First-principles data

Br1 Cl1 Fr2 I4 K4 in Cm | DFT (PBEsol) | volume: 44.0 Å³/atom
SrMn₂Cl₆ (strontium manganese chloride) in P3̄1m | r²SCAN0 | net moment: 1.11 μB/atom
Pt-Ni compound PtNi₄ in I4/m, -3% uniaxial strain parallel to [110] | DFT (PBEsol) | lowest optical phonon at the zone centre (negative if imaginary): 160.5 cm⁻¹
Zr-Mo-Au compound Zr₂MoAu in P4/mmm | HISS (remark: doubtful: differences from other cells or methods may come from unequal k-meshes, smearings or other settings) | lowest optical phonon at the zone centre (negative if imaginary): 84.95 cm⁻¹
SrPd in R-3m, on the lattice of SrCu | HSE06 hybrid DFT (remark: without LO-TO splitting) | top optical phonon: 229 cm-1
silver aluminum disulfide (AgAlS₂) in P3m1, (112̄0)-plane biaxial strain: -2.4% | HSE06 hybrid DFT | strain normal to the (11-20) plane: 2.098 %
CdPbF₆ (cadmium lead fluoride) in R3̄ | QSGW | calculated band gap: 7.39 eV
CaNiAgSi₂ (calcium nickel silver silicide) in I4̄m2, constrained to the CaNiCuSi₂ lattice | DFT (PBEsol) | density of states within about 0.2 eV of the Fermi level: 0.493 states/eV per atom